Hf3S2Se3Te (Cm, no. 8)
functional: rVV10
remark: doubtful: the gap is so narrow that the bands may be crossed or inverted
calculated min. direct gap: 0.368 eV

ordered Sr0.5Ca0.5Ag (P4/mmm, no. 123)
functional: r²SCAN+D3(BJ)-ATM
V/N: 27 Å^3/atom

PbO2, (110) film, about 9 Å thick, with S for the outermost O
functional: hybrid DFT (HSE06)
calculated min. direct gap: 1.620 eV

zirconium tantalum silicide (Zr3TaSi2) (Fmm2, no. 42), (110) surface, t_film = 4.5 Å
functional: DFT (r2SCAN)
mean NN distance: 2.694 Å
distance between the top and bottom atomic planes of the slab: 3.040 Å
minimum interatomic distance: 2.658 Å

Zr2FePd intermetallic (P4/mmm, no. 123), (110) surface, t_film = 9.0 Å
functional: DFT (r2SCAN)
mean NN distance: 2.668 Å
distance between the top and bottom atomic planes of the slab: 6.986 Å
minimum interatomic distance: 2.558 Å

rubidium vanadium manganese fluoride (Rb2VMnF6) (Fm-3m, no. 225), Ti incorporated on the vanadium sublattice, 1 in every 4 substituted
functional: DFT (r2SCAN)
total spin magnetic moment of the cell: 9 μ_B
maximum local spin moment: 4.593 μ_B

PdPtGe (P31m), neutral Pd vacancy, 27-atom cell
functional: MS0
density of states within about 0.4 eV of the Fermi energy: 0.237 states/eV per atom

zirconium tantalum tungsten carbide (ZrTa2WC4) (I-4m2, no. 119), (100) surface, t_film = 6.7 Å
functional: DFT (r2SCAN)
surface energy: 1.5 J m-2

ZrTi6VN4 (Amm2), neutral Ti vacancy (site 2 of 3), 24-atom cell, from the pure elements
functional: AM05
remark: doubtful: it includes the strain energy of another functional's geometry
defect formation enthalpy ΔHf: 4.2 eV

Sc2Cu2Zn3 intermetallic (C2/m, no. 12), Cd incorporated on the Zn sublattice (12-fold site), 1 in every 12 substituted
functional: DFT (r2SCAN)
unit-cell parameter a: 9.062 Å
unit cell dimension b: 4.132 Å
c lattice constant: 6.445 Å
mean distance between the dopant and its 12 nearest neighbours: 2.876 Å
change in cell volume per atom: 1.627 %

barium zinc phosphide (Ba3Zn2P4) (C2/m, no. 12), (010) surface, t_film = 4.3 Å
functional: hybrid DFT (HSE06)
calculated band gap: 0.8 eV

Mg5Zn intermetallic (R32, no. 155), neutral Mg vacancy (next to 10 Mg and 2 Zn), 48-atom simulation cell
functional: DFT-PBEsol
remark: doubtful
density of states within about 0.4 eV of the Fermi energy: 0.347 states/eV per atom

In4P3As (I212121), Pb substituting for In (next to 4 P), 6.25% Pb
functional: DFT (r2SCAN)
unit-cell parameter a: 5.990 Å
unit cell dimension b: 5.992 Å
c lattice constant: 23.90 Å
mean distance between the dopant and its 4 nearest neighbours: 2.713 Å
change in cell volume per atom: 1.502 %

TaMo intermetallic (P4mm, no. 99), (110) surface, t_film = 4.5 Å
functional: DFT (r2SCAN)
remark: doubtful
density of states within about 0.2 eV of the Fermi energy: 1.219 states/eV per atom

Nb8Mn intermetallic (I4/mmm, no. 139)
functional: DFT (r2SCAN)
calculated band gap: 0.0 eV

potassium oxide (KO) (Cmce, no. 64), (110) surface, t_film = 7.2 Å
functional: PBEsol+D3(BJ)
remark: doubtful: it includes the strain energy of another functional's geometry
surface energy: 0.6 J m-2

KBa2O6I (R-3), neutral F interstitial, 30-atom cell
functional: DFT-PBEsol
calculated largest gap near EF: 1.806 eV
calculated electronic gap between occupied and empty levels: 0.527 eV

strontium lanthanum silver selenide (SrLaAgSe3) (P21/m, no. 11), (100) surface, t_film = 15.3 Å
functional: DFT (r2SCAN)
ionisation energy: 5.5 eV

Ca2YAu2AgIn3(010) (Amm2, no. 38), t_film = 6.8 Å
functional: DFT-PBEsol
vacuum work function: 3.1 eV

ordered Mg0.25Zn0.75Te(11-20) (P3m1, no. 156), t_film = 4.3 Å
functional: DFT (r2SCAN)
surface energy: 0.3 J m-2

BaSrMgH6 (P3m1)
functional: r²SCAN+D3(BJ)
direction-averaged hole mass mh (harmonic mean): 1.015 m_0
median optical transition energy: 6.543 eV

ordered Cu2SiSe0.5S2.5 (Cm, no. 8)
functional: SCAN0
calculated band gap: 3.3 eV

La2PtNi4Sb3 (C222), As substituting for Sb (5-fold site), 1 in 9
functional: r²SCAN+rVV10
substitutional energy: -0.6 eV

KAg3CdC6N6 (P312, no. 149), neutral C vacancy, 34-atom simulation cell
functional: PBE0
calculated largest gap near EF: 3.906 eV
calculated electronic gap between occupied and empty levels: 3.906 eV
total spin magnetic moment of the cell: 2 μ_B
maximum local spin moment: 1.245 μ_B

Ni3In intermetallic (I4/mmm, no. 139), (100) surface, t_film = 5.7 Å
functional: DFT-PBEsol
remark: doubtful: the average over energy may be far from the value at the Fermi level itself, and can even change the other way
density of states within about 0.2 eV of the Fermi energy: 1.542 states/eV per atom

CsKNa2Te2 (P4mm), neutral Na vacancy, 24-atom cell
functional: DFT (r2SCAN)
average outward movement of the atoms coordinating the defect site: 0.107 Å
largest displacement of a host atom: 0.165 Å

Nb3Fe7CoAl intermetallic (P3m1, no. 156), neutral Al-on-Fe antisite (next to 6 Fe), 36-atom cell, chemical potentials of the pure elements
functional: DFT (r2SCAN)
remark: not the ground state
defect formation enthalpy ΔHf: -0.9 eV

Fe3Sn (Pm-3m), (111) surface, 6.5 Å film
functional: DFT (r2SCAN)
surface energy: 1.4 J m-2

LaAg5Zn7 (C2), neutral Zn vacancy (next to 5 Ag, 2 La and 5 Zn), 26-atom cell, from the pure elements
functional: PET-OMat-S (machine-learned potential)
defect formation enthalpy ΔHf: 0.6 eV

Al8Si (I4/mmm)
functional: hybrid DFT (HSE06)
calculated band gap: 0.0 eV

vanadium chromium iron silicide (VCrFeSi) (F-43m, no. 216), (110) surface, t_film = 4.0 Å
functional: rMS-RPBEl
remark: doubtful
net magnetic moment μ: 0.7 Bohr magnetons per atom

ZrVMoGa4 intermetallic (I-4m2, no. 119)
functional: DFT (r2SCAN)
V/N: 16 Å^3/atom